First-principles data

[DFT (LDA)] Pca2₁ HfO2 with 6.25% Ce on the cation sites, (001) thin film under -1% epitaxial strain, equal biaxial, one Hf30Ce2O64 SQS supercell, single-domain, Cartesian 1 along the longest lattice vector of the polar cell, 3 along +P with fluorite as the zero of polarization (remark: not checked against measurements): piezoelectric tensor component e33 = -1.30 C/m2, piezoelectric tensor component e31 = -0.93 C/m2, piezoelectric tensor component e32 = -1.36 C/m2, piezoelectric tensor component e15 = -0.02 C/m2, piezoelectric tensor component e24 = 0.79 C/m2
[PBE0-D3(BJ)] gas-phase reaction LaCl3(NMe3) → LaCl3 + NMe3 (remark: not checked against measurements): bond dissociation enthalpy, ΔH_298 = 137.5 kJ mol⁻¹, ΔS_rxn at 298 K and 1 bar = 167 J/(mol K)
[RPBE on rescaled r2SCAN geometries] RhAl in Pm-3m, free-standing 1.83 nm diameter [110] nanowire, 84 atoms per repeat, as Al42Rh42, 300 K, current along the wire (remark: not checked against measurements; the k-mesh may miscount a channel): ballistic conductance G with a rigid -0.2 eV shift of the Fermi level = 9.60 G₀, ballistic conductance G with a rigid -0.1 eV shift of the Fermi level = 9.49 G₀, ballistic conductance G with a rigid +0.1 eV shift of the Fermi level = 12.1 G₀, ballistic conductance G with a rigid +0.2 eV shift of the Fermi level = 13.9 G₀
[DD-PBE0 on r2SCAN+rVV10 geometries] Sn-substituted rutile TiO2 (1 Sn_Ti per 16-f.u. cell), stress-free, space group Fmmm (remark: not checked against measurements): calculated band gap E_g = 3.05 eV
[r2SCAN on r2SCAN+rVV10 geometries] clean (111) surface of copper, intact adsorbed NH3, surface coverage 1.14 nm⁻²: work function after adsorption = 3.84 eV
[transition-state theory with Eckart tunneling on PBE0-D3(BJ)//ωB97X-D3(BJ) (ωB97X-V for some structures)] gas-phase addition of CH3OH to WOCl4 to form W(CH3O)(OH)Cl4 (remark: not checked against measurements; may be far slower at low pressure): decadic logarithm of the reaction rate constant in cm³ per molecule per second at 100 °C in the high-pressure limit = -22.2, decadic logarithm of the reaction rate constant in cm³ per molecule per second at 200 °C in the high-pressure limit = -20.7, decadic logarithm of the reaction rate constant in cm³ per molecule per second at 300 °C in the high-pressure limit = -19.6, decadic logarithm of the reaction rate constant in cm³ per molecule per second at 400 °C in the high-pressure limit = -18.8
[ωB97X-D3(BJ)] gaseous BrO2, name: bromine dioxide: center-to-ligand Br-O separation = 1.626 Å, angle subtended at Br by two O atoms = 113 deg
[HSE06-D3(BJ)//r2SCAN+rVV10] otherwise H-covered Si(001)-2×1, reaction Ge2H6(g) → GeH3* + GeH3* (dissociative adsorption; GeH3 goes to the Si atom and GeH3 to the Sb atom) at the two atoms of one dimer (bare Si and bare Sb), 2.36 nm² cell (remark: r2SCAN+rVV10 missed its lab check on barriers; a lower path may exist; other bonds change too; the surface rearranged as it relaxed): activation barrier from the start of the path = 0.59 eV, E_TS − E(separated reactants) = 0.07 eV, reverse barrier height E_b,rev = 0.68 eV, overall activation energy, largest rise from any state to a later one = 0.59 eV
[r2SCAN+rVV10] tetragonal HfO2:Y,Ta (P42/nmc, 3.12% Y and 3.12% Ta relative to all cations), zero stress, one Hf30YTaO64 special quasirandom structure (SQS): volume per cation site = 33.12 Å3
[DFT-r2SCAN] amorphous mixed oxide of indium, gallium and zinc in the atomic proportions 1:2:1, Ga atom (with a share of the trapped electrons; neighbours O at 1.88, 2.01 and 2.04 Å; nearest metal Ga at 2.52 Å; 1.55 Å from the defect) at an O vacancy (charge 0; the missing O was bonded to 3 Ga; nearest metals Ga at 1.5 Å, Ga at 1.7 Å, Ga at 2.6 Å, Ga at 3.4 Å and Zn at 3.4 Å) (remark: such values missed their lab check; a learned potential made the glass): quadrupole interaction constant C_Q of the ⁷¹Ga nucleus = 24.4 MHz, asymmetry parameter of the nuclear quadrupole interaction = 0.73
[PBE0-D3(BJ)//ωB97X-D3(BJ)] gas-phase dissociative ionization e⁻ + NMe2Pr → CH3NCH2CH2CH3 + CH3⁺ + 2 e⁻, parent molecule: N,N-dimethylpropylamine: thermochemical threshold E_th(0 K) = 13.11 eV
[DFT-r2SCAN] wurtzite Al0.67Sc0.33N with In on 16.7% of the cation sites, stress-free, one quasi-random Al24Sc16In8N48 cell, single domain (remark: not checked against measurements): piezoelectric tensor component e33 = 2.16 C/m2, piezoelectric tensor component e31 = -0.66 C/m2, piezoelectric tensor component e15 = -0.26 C/m2, effective piezoelectric stress coefficient e31,f of a clamped film = -1.94 C/m2
[rev-vdW-DF2 on r2SCAN+rVV10 geometries] amorphous SiN:H containing 20 at.% hydrogen (modeled as Si44N62H26), reaction Si-H + HBr → Si-Br + H2 of one molecule with one Si-H bond, H bound to 1 Si is displaced from Si with 1 H and 3 N ligands, at a single representative 1.48 Å bond (remark: the same calculation in r2SCAN+rVV10 missed its lab check on reaction energies; the glass is a bond-switching model): energy change on reaction (starting from the free gas and the empty glass, by-product lost to the gas phase, negative if energetically favoured) = -0.01 eV
[optB88-vdW//r2SCAN+rVV10] TiN(100) (clean surface), tetrakis(dimethylamido)molybdenum adsorbed on a full inhibitor layer of bis(dimethylamino)dimethylsilane (bound by SiMe2(NMe2)2 → SiC4H12N* + C2H6N*; 1.1 per nm²), 1.78 nm² surface unit cell (remark: not checked against measurements; its electronic state is in doubt): adsorption energy of the intact molecule, negative when bound = -0.92 eV
[harmonic transition-state theory on RPBE//rev-vdW-DF2] the reaction N2* → 2 N* on Si-terminated TiSi(210) (axes b < c < a): base-10 logarithm of the forward reaction rate constant in s⁻¹ at 200 °C = -2.5, base-10 logarithm of the forward reaction rate constant in s⁻¹ at 300 °C = -0.1, base-10 logarithm of the forward reaction rate constant in s⁻¹ at 400 °C = 1.6, log10 of the reverse rate constant in s⁻¹ at 300 °C, per site at unit coverages = -8.8, log10 of the reactive uptake coefficient per gas-surface collision at T = 300 °C = -13.0
[ωB97M-V/SMD//B3LYP-D4] attack by two HF(aq) on the SiN_x model cluster Si(OH)3-NH2 with rupture of the Si–N bond, explicit solvation by 3 extra waters, 1 molar etchant in preassociated form, associative channel (remark: this method missed its lab check; ωB97M-V's Si-N barriers are far below those from measured etch rates): maximum Gibbs energy rise from the reactants or any minimum to a later transition state at 25 °C = 16.2 kJ mol⁻¹, log10 of the per-bond transition state theory rate in s⁻¹ at 25 °C with 1 M preformed etchant complex = 9.9
[rev-vdW-DF2] clean Si0.75Ge0.25(001)-2×1, band of the umbrella of GeH3 bonded to Si (one mode per cell) at the reacting site after the step GeH4(g) → GeH3* + H* (at the two atoms of one dimer (bare Si and bare Si)), 2.4 nm² supercell (remark: not checked against measurements; the product may have lower forms): IR band intensity per simulation cell (electric field along the surface normal) = 77 km/mol
[CCSD(T)//ωB97X-D3(BJ)] gas-phase dissociative electron attachment e⁻ + VMe → V⁻ + CH3 (remark: not checked against measurements): thermochemical threshold E_th(0 K) = 1.76 eV
[r2SCAN ΔSCF] CuAu-type InGaAs2, Zr-on-Ga substitution (Zr_Ga), In and Ga in alternate (001) planes (the real alloy is mostly random), charge +1, atom: As with 1 Ga at 2.49 Å, 1 Zr at 2.60 Å and 2 In at 2.66 Å, 2.6 Å from the defect (remark: such values missed their lab check; one k-point can split like atoms by about 0.3 eV): As 3d BE shift vs. pristine crystal = 0.10 eV, initial-state term of ΔE_B(As 3d) (defective minus perfect crystal) = 0.05 eV, core-hole screening component of the arsenic 3d XPS chemical shift vs. the defect-free crystal = 0.05 eV
[r2SCAN+rVV10] orthorhombic Pca2_1 ZrO2 with Gd and Ga on 3.12% and 3.12% of the cation sites and compensating V_O on 1.56% of the O sites, no applied stress, random alloy modelled by one Zr30GdGaO63 SQS, single-domain, axis convention: 1 the longest axis, 3 parallel to P on the fluorite-referenced branch (remark: not checked against measurements): piezoelectric tensor component e33 = -1.35 C/m2, piezoelectric tensor component e31 = -1.01 C/m2, piezoelectric tensor component e32 = -1.70 C/m2, piezoelectric tensor component e15 = -0.08 C/m2, piezoelectric tensor component e24 = 0.85 C/m2
[HSE06 on r2SCAN geometries] low-density amorphous structure of InGaZnO4 at 4.75 grams per cubic centimetre, H atom (neighbours In at 2.03 Å (which has 5 O), In at 2.07 Å (5 O), In at 2.35 Å (4 O); nearest O at 2.64 and 2.70 Å) at an O vacancy holding one H (charge +1; as H on metal; the missing O was bonded to 3 In; nearest metals In at 2.0 Å, In at 2.2 Å, In at 2.3 Å, Ga at 3.2 Å and Zn at 3.6 Å) (remark: such values missed their lab check, which had only other elements; a learned potential made the glass): C_Q (e²qQ/h) of ²H = 0.029 MHz, asymmetry parameter of the nuclear quadrupole interaction = 0.45
[HSE06 at r2SCAN's lattice] wurtzite AlN, H-N pair (H_i–N_i), charge -2, Cs symmetry, local vibrational mode: the 3rd highest of 4: harmonic vibrational frequency (72-site supercell, single k-point) = 1180 1/cm
[r2SCAN-D4//ωB97X-D3(BJ)] gaseous Sn(CH2tBu)Cl3, name: trichloro(neopentyl)tin (remark: not checked against measurements; the ion is at best metastable): first adiabatic ionization energy = 9.31 eV
[transition-state theory with Eckart tunneling on r2SCAN-D4//ωB97X-D3(BJ)] Rh(CH2CHCH2)(CO)2 + SiH4 → Rh(SiH3)(CO)2 + CH3CHCH2 (silylation, gas phase) (remark: not checked against measurements): decadic logarithm of the reaction rate constant in cm³ per molecule per second at 100 °C in the high-pressure limit = -18.8, decadic logarithm of the reaction rate constant in cm³ per molecule per second at 200 °C in the high-pressure limit = -17.6, decadic logarithm of the reaction rate constant in cm³ per molecule per second at 300 °C in the high-pressure limit = -16.8, decadic logarithm of the reaction rate constant in cm³ per molecule per second at 400 °C in the high-pressure limit = -16.2